Calculated properties

r²SCAN run on MnCoRuZn (space group F-43m) finished: average QTAIM charge of Mn = 0.61 e, average QTAIM charge of Co = -0.09 e, average QTAIM charge of Ru = -0.70 e, average QTAIM charge of Zn = 0.19 e
r²SCAN+rVV10 run on K5US5 (space group C2/m) finished: average QTAIM charge of K = 0.80 e, average QTAIM charge of U = 2.21 e, average QTAIM charge of S = -1.24 e